DFT results

compound	system	functional	remark	reactive chemisorption energy, gas-phase reference (negative = exothermic) [eV]
I2 on an otherwise clean Cu(111) surface	coverage 1.14 per nm², reacted: split into 2 × I (on Cu), 1 I-I bond opened	r2SCAN+rVV10	this method missed its lab check	-4.09
SiH₂Cl₂ on a distorted clean cubic TaN(100) surface	coverage 0.65 per nm², reacted: split into SiH2Cl (on Ta) and Cl (on Ta), 1 Si-Cl bond opened	r2SCAN+rVV10	this method missed its lab check; the thin slab distorts; the surface is metastable, as it has a lower form; other products may be lower	-3.13
Hf(NEt2)4 adsorbed on hydroxylated monoclinic ZrO2(-111), with 4.5 bridging OH per nm²	coverage 0.56 per nm², reacted: HfC16H41N4 (with H from the surface, on O)	rev-vdW-DF2//r2SCAN+rVV10	not checked against measurements; other products may be lower	-1.80
F₂ on an otherwise clean Rh(111) surface	coverage 1.01 per nm², reacted: split into 2 × F (on Rh), 1 F-F bond opened	RPBE	the same calculation in r2SCAN+rVV10 missed its lab check	-4.60
SiPh(OMe)3 adsorbed on dried amorphous SiO2, with strained, exposed Si and 1.4 free OH per nm²	coverage 0.69 per nm², reacted: split into SiC8H11O2 (on O) and CH3O (on Si), 1 Si-O bond opened	r2SCAN+rVV10	this method missed its lab check; one small patch, and a learned potential made the glass; the surface is metastable, as it has a lower form; other products may be lower	-2.23
AlCl₃-adsorbed hydroxylated m-HfO₂ (001) surface, 7.6 bridging OH groups/nm²	coverage 0.95 per nm², reacted: split into AlCl2 (on Hf and O) and Cl (on Hf), 1 Al-Cl bond opened	ωB97M-V//r2SCAN+rVV10	not checked against measurements; counts from the monomer, though the vapour can be largely dimers; other products may be lower	-3.43
SiMeCl3 adsorbed on bare Ge(100), with buckled dimers (p(2×2))	coverage 0.78 per nm², reacted: split into SiCH3Cl2 (on Ge) and Cl (on Ge), 1 Si-Cl bond opened	RPBE-D3//r2SCAN+rVV10	the same calculation in r2SCAN+rVV10 missed its lab check; other products may be lower	-1.39
HF adsorbed at the a-Al₂O₃ surface with an F density of 7.2 per nm²	coverage 0.90 per nm², reacted: split into F (on Al) and H (on O), 1 F-H bond opened	r2SCAN+rVV10	not checked against measurements; one small patch, and a learned potential made the glass; the surface is metastable, as it has a lower form; other products may be lower	-1.89
Si₀.₅Ge₀.₅(100) with OH on each dimer's Si and H on its Ge, on alternate sides of the row, with adsorbed CO₂	coverage 0.82 per nm², reacted: 1 of its O on 1 Si, its C on 1 Ge, inserted into a surface bond, and in the surface 1 Ge-Si bond opened	ωB97M-V//r2SCAN+rVV10	not checked against measurements; one random arrangement of the alloy; other products may be lower	-0.81
clean beta-phase Ga₂O₃(010) substrate after SiHCl₃ adsorption	coverage 0.73 per nm², reacted: split into SiHCl2 (on Ga and O) and Cl (on Ga), 1 Si-Cl bond opened	r2SCAN+rVV10	not checked against measurements; the surface is metastable, as it has a lower form; other products may be lower	-3.36
N₂O/NiAl(110), clean surface	coverage 1.08 per nm², reacted: split into N2 (on Ni) and O (on Al and Ni), 1 N-O bond opened	vdW-DF2	the same calculation in r2SCAN+rVV10 missed its lab check; other products may be lower	-4.08
HBr adsorbed on Mo(110)-(2×1)-O with 0.5 ML O in threefold hollows	coverage 0.89 per nm², reacted: split into Br (on Mo) and H (on Mo), 1 Br-H bond opened	rev-vdW-DF2	not checked against measurements	-2.05